HSE06+D3 run on BrI₂La [Cmcm, no. 63], ultrathin sheet, 1L nanosheet finished: nearest-neighbor distance averaged over all atoms = 3.127 angstrom, separation of the outermost nuclei along the surface normal = 4.212 angstrom, lattice parameter along the a axis = 4.348 angstrom, lattice parameter b = 9.954 angstrom
r2SCAN run on Cu₂PdY₄Zn (112̄0) surface [R3̄m, no. 166], 9.8 Å slab finished: nearest-neighbor distance averaged over all atoms = 2.841 angstrom, separation of the film's two opposite outermost atomic planes = 7.563 angstrom, minimum nearest-neighbour distance = 2.782 angstrom
r2SCAN run on Co₃GeY₂ (101̄0) surface [P6₃/mmc, no. 194], 9.0 Å slab finished: nearest-neighbor distance averaged over all atoms = 2.512 angstrom, separation of the film's two opposite outermost atomic planes = 8.005 angstrom, minimum nearest-neighbour distance = 2.269 angstrom
HSE06 run on tantalum dioxide (010) surface [P2₁/c, no. 14], 7.2 Å slab finished: nearest-neighbor distance averaged over all atoms = 1.917 angstrom, separation of the film's two opposite outermost atomic planes = 6.899 angstrom, minimum nearest-neighbour distance = 1.855 angstrom
r2SCAN run on PtRh₂V (100) surface [Ama2, no. 40], 8.6 Å slab finished: nearest-neighbor distance averaged over all atoms = 2.539 angstrom, separation of the film's two opposite outermost atomic planes = 6.557 angstrom, minimum nearest-neighbour distance = 2.505 angstrom
HSE06 run on HgI₄SnTl₂ (010) surface [C2/m, no. 12], 4.6 Å slab finished: nearest-neighbor distance averaged over all atoms = 3.160 angstrom, separation of the film's two opposite outermost atomic planes = 5.895 angstrom, minimum nearest-neighbour distance = 2.891 angstrom
PBEsol run on Al₃Ir (010) surface [Pnma, no. 62], 11.5 Å slab finished: nearest-neighbor distance averaged over all atoms = 2.495 angstrom, separation of the film's two opposite outermost atomic planes = 9.819 angstrom, minimum nearest-neighbour distance = 2.477 angstrom
r2SCAN run on Mo₃TaW (010) surface [Cm, no. 8], 4.5 Å slab finished: nearest-neighbor distance averaged over all atoms = 2.563 angstrom, separation of the film's two opposite outermost atomic planes = 2.353 angstrom, minimum nearest-neighbour distance = 2.534 angstrom
PBEsol run on Co₂Ir (001) surface [C2/m, no. 12], 17.5 Å slab finished: nearest-neighbor distance averaged over all atoms = 2.473 angstrom, separation of the film's two opposite outermost atomic planes = 15.74 angstrom, minimum nearest-neighbour distance = 2.448 angstrom
PBEsol run on Cu₄NiPt₄ (001) surface [I4/mmm, no. 139], 5.5 Å slab finished: nearest-neighbor distance averaged over all atoms = 2.563 angstrom, separation of the film's two opposite outermost atomic planes = 3.656 angstrom, minimum nearest-neighbour distance = 2.532 angstrom
r2SCAN run on AlCHf₂ MAX phase (101̄0) surface, 11.2 Å slab finished: nearest-neighbor distance averaged over all atoms = 2.380 angstrom, separation of the film's two opposite outermost atomic planes = 9.807 angstrom, minimum nearest-neighbour distance = 2.186 angstrom
r2SCAN run on lead metastannate (112̄0) surface [R3̄, no. 148], 10.9 Å slab finished: nearest-neighbor distance averaged over all atoms = 2.094 angstrom, separation of the film's two opposite outermost atomic planes = 10.07 angstrom, minimum nearest-neighbour distance = 2.006 angstrom